DFT results

monoclinic hafnium oxide, Ag(i), M_tot = 0 μ_B at q = +1, M_tot = 1 μ_B at q = 0
functional: r²SCAN + one-dimensional multiphonon theory with HSE06 coupling
remark: one charge is never the lowest (negative U); from an extrapolated curve; near or past the s-wave limit, so it only shows fast capture; such values missed their lab check badly, and real capture can be far faster
direct multiphonon capture cross-section at 300 K (electron capture at charge +1): 1.6e-13 cm²

2×1 reconstruction of Si(100) with one NH2 and one H coadsorbed on each dimer and NH2 at the same end of every dimer in a row, (dimethylamino)trimethylsilane adsorbed, 1.18 nm² supercell
functional: optB88-vdW//r²SCAN+rVV10
remark: not checked against measurements
molecular adsorption energy (negative if bound): -0.69 eV

GaN in the NaCl (B1) structure containing 12.5% calcium and 12.5% titanium on the metal sites, unstressed, disorder represented by a single Ga36Ca6Ti6N48 quasirandom cell
functional: r²SCAN+rVV10
effective coordination number of Ga: 4.3
mean bond length of Ga: 2.024 Å
effective coordination number of Ti: 4.5
mean bond length of Ti: 2.014 Å
effective coordination number of Ca: 5.8
mean bond length of Ca: 2.403 Å

Heusler LiNi2Sn, r2SCAN-relaxed structure
functional: DFT-HSE06
remark: the lattice has imaginary phonons at 295 K in one or more functionals
mean Fermi velocity: 8.58 ×10⁵ m/s